First-principles data

| Crystal | Space group | Theory | Mean distance d_avg of the 7 nearest atoms from the Zr site [Å] |
|---|---|---|---|
| HfZr₃Si₃Ge | Pm, No. 6 | PBE | 2.797 |
| HfZrS4 | Pc | PBEsol | 2.603 |